DFT results

DFT-HSE06 gives the fluorine-niobium pair (FO–NbHf) in monoclinic hafnium(IV) oxide (most stable geometry for each charge state) (remark: the pair may not be bound; not checked against measurements) an algebraically smallest eigenvalue of Pij, the elastic dipole tensor, in the +2 charge state with EF at the valence-band edge (positive if the crystal expands) of -10.3 eV, an intermediate principal value of the elastic dipole tensor (positive = expansive) for charge state +2, Fermi level at the VBM of -0.5 eV and a highest principal component of the elastic dipole tensor, P_max (charge state +2, Fermi level at the valence band maximum, positive for expansion of the host) of 1.8 eV.

DD-r²SCAN predicts that As on Si's site next to Te on Si's site in diamond cubic Si [Fd-3m] (in its lowest form at each charge) has an algebraically smallest eigenvalue of Pij, the elastic dipole tensor, in the +1 charge state with EF at the valence-band edge (positive if the crystal expands) of 6.8 eV, an intermediate principal value of the elastic dipole tensor (positive = expansive) for charge state +1, Fermi level at the VBM of 6.8 eV and a highest principal component of the elastic dipole tensor, P_max (charge state +1, Fermi level at the valence band maximum, positive for expansion of the host) of 14.9 eV.

DD-r²SCAN gives the hafnium-zinc pair (HfAl–ZnAl) in wurtzite aluminium nitride [P6₃mc, hexagonal] (most stable geometry for each charge state) (remark: not checked against measurements) a minimum principal component of the elastic dipole tensor for q = 0 (positive = expansive) of 11.7 eV, an intermediate eigenvalue of the elastic dipole tensor in charge state 0 (positive for lattice expansion) of 17.8 eV and a maximum eigenvalue of the elastic dipole tensor Pij for q = 0 (positive = expansive) of 18.4 eV.

DD-r²SCAN gives the gallium-hydrogen pair (Ga_Ge–Hᵢ) in rutile germanium(IV) oxide [P4₂/mnm, tetragonal] (most stable geometry for each charge state) (remark: not checked against measurements) a minimum principal component of the elastic dipole tensor for q = 0 (positive = expansive) of 5.1 eV, an intermediate eigenvalue of the elastic dipole tensor in charge state 0 (positive for lattice expansion) of 8.6 eV and a maximum eigenvalue of the elastic dipole tensor Pij for q = 0 (positive = expansive) of 12.2 eV.